Simulation summary

formula & space group & system & functional & theoretical E$_{g}$ [eV] & measured \\
\hline
tetragonal Ti-Nb-Ru compound TiNb$_{2}$Ru$_{3}$ & P4/mmm, #123 & - & LAK & 0.00 & - \\
monoclinic Tl$_{2}$BaSn$_{2}$Te$_{4}$ (thallium barium tin telluride) & C2/m, #12 & ε_[010] = +1.5%, uniaxial & r²SCAN & 0.68 & - \\
ZrNb2W & P4/mmm & - & r²SCAN & 0.00 & - \\
VCl2 & C2/m & +1.5% shear strain between [010] and [001] & HISS & 5.43 & - \\
SrCuAsF & P4/nmm & +1.12% shear strain between [100] and [001] & HSEsol & 0.00 & - \\
cubic Sr$_{6}$PbO$_{8}$ (strontium lead oxide) & Fm$\bar{3}$m, #225 & - & HSE06 & 2.94 & - \\
Ta2O5 & C2/m & at 3 GPa & r²SCAN & 2.61 & Ta2O5 (phase not stated) at ambient pressure: band gap 3.9 eV \\
tetragonal HfTiTaN$_{3}$ (hafnium titanium tantalum nitride) & I4mm, #107 & - & SG4 & 0.00 & - \\
trigonal ZnHgSeTe & P3m1, #156 & - & HISS & 0.49 & - \\
tetragonal Mg-Sc-Ga compound MgScGa$_{2}$ & P4/mmm, #123 & - & HSE06 & 0.00 & - \\
W3MoRh2 & Fmm2 & - & LDA & 0.00 & - \\
orthorhombic La$_{2}$WN$_{4}$ (lanthanum tungsten nitride) & Fddd, #70 & - & LDA & 1.37 & - \\